DFT results

XeF2 adsorbed on bare Ir(111), coverage 0.98 per nm², reacted: split into Xe (on Ir) and 2 × F (on Ir), 2 Xe-F bonds opened
functional: r2SCAN+rVV10
net Bader charge on the adsorbate's original atoms: -1.05 e
work function change on adsorption: 0.05 eV